Simulation summary

ScInF4 in P-1, Ti substituting for Sc, 1 in 6
functional: r²SCANh
calculated largest gap near E$_F$: 2.634 eV
calculated E$_{LUMO}$ − E$_{HOMO}$: 2.634 eV
total spin moment per cell: 1 μ_B
largest local spin magnetic moment μ$_{spin}$: 0.909 μ_B

ScMnAlS4 in Imma
functional: HSEsol
calculated largest gap near E$_F$: 1.171 eV
calculated E$_{LUMO}$ − E$_{HOMO}$: 1.171 eV
largest local spin magnetic moment μ$_{spin}$: 4.513 μ_B